| Formula | Space group | Method | Result |
|---|---|---|---|
| Y4RhSb | #15 | r2SCAN | Fermi-level density of states g(E_F) in the presence of SOC 0.50 per eV per atom |
| CsSrBi | #129 | r2SCAN+rVV10 | effective mass of holes in the a–b plane 2.3 m₀; effective hole mass along the crystallographic c axis 1.0 m₀ |
| ZnN6O14 | #43 | r2SCAN+rVV10 | average atomic basin volume of zinc from Bader analysis 9.4 Å³; average atomic basin volume of nitrogen from Bader analysis 6.8 Å³; average atomic basin volume of oxygen from Bader analysis 14.5 Å³ |
| ordered Ba0.125Sr0.625Ca0.25 | #55 | r2SCAN | Bader partial charge averaged over Ba sites 0.51 e; Bader partial charge averaged over Sr sites 0.42 e; Bader partial charge averaged over Ca sites -1.30 e |
| Zr3SBr7 | P3m1 | HSE06 | theoretical energy band gap 1.35 eV |
| Mg5Pd2Pt | #55 | r2SCAN | imaginary dielectric function ε_2 (interband only) at 3 eV 6.8; imaginary dielectric function ε_2 (interband only) at 5 eV 3.9 |
| LiCeIBr4 | #12 | r2SCAN+rVV10 | electric field gradient V_zz at Li 0.023 ×10²¹ V/m²; electric field gradient asymmetry η at the lithium nucleus 0.67; modulus of the lithium nuclear quadrupole coupling e²Qq/h 0.022 MHz; highest nuclear quadrupole resonance frequency of lithium 0.012 MHz; electric field gradient V_zz at Ce -8.48 ×10²¹ V/m²; electric field gradient asymmetry η at the cerium nucleus 0.88 |
| CrPd15Cu4 | #123 | r2SCAN | heat of formation -0.08 eV atom⁻¹ |
| Na2MgMnO4 | #10 | r2SCAN+U | electron effective mass for density of states calculations 3.6 m₀; electron effective density of states (Nc) at room temperature 1.7e+20 per cm³; energy offset of the next same-spin conduction band 0.87 eV; hole effective mass 3.1 m₀; density of states effective mass of holes 8.7 m₀; N_v at room temperature 6.5e+20 per cm³ |
| AgPuBr4 | #12 | r2SCAN+rVV10 | energy above hull (E_hull) 46 meV per atom; cohesive energy per atom 3.52 eV atom⁻¹; D_calc 6.00 g/cm^3; formation energy with SOC -1.369 eV atom⁻¹ |
| Ba3AuAs | C2/m | r2SCAN+rVV10 | Bader partial charge averaged over Ba sites 1.16 e; Bader partial charge averaged over Au sites -1.59 e; Bader partial charge averaged over As sites -1.88 e |
| Ba2SrBiO6 | P21/c | r2SCAN | stiffness matrix element C44 34.8 GPa; stiffness matrix element C55 32.1 GPa; stiffness matrix element C66 46.4 GPa; stiffness matrix element C15 -3.9 GPa; stiffness matrix element C25 9.4 GPa; stiffness matrix element C35 -8.1 GPa |
| Rb3Bi3SnS8 | #166 | r2SCAN+rVV10 | Bader partial charge averaged over Rb sites 0.81 e; Bader partial charge averaged over Bi sites 1.38 e; Bader partial charge averaged over Sn sites 1.70 e; Bader partial charge averaged over S sites -1.04 e |
| LuAlO3 | Cmcm | r2SCAN shifted to the HSE06 gap | direct absorption onset at α = 1 μm⁻¹ 5.89 eV; theoretical excess of the optical onset over the energy gap 0.63 eV; direct absorption onset at α = 10 μm⁻¹ 7.05 eV; direct optical absorption coefficient α at λ = 589 nm 0.00 per μm; η_max of an ideal 0.5 μm thick solar cell (direct transitions only) 0.0 % |
| Ba4CdRu3O12 | C2/m | r2SCAN | energy above hull (E_hull) 10 meV per atom; cohesive energy per atom 5.17 eV atom⁻¹; D_calc 6.59 g/cm^3 |
| Fe6Rh3N | #166 | r2SCAN | magnetic moment on the rhodium atom 0.85 μB |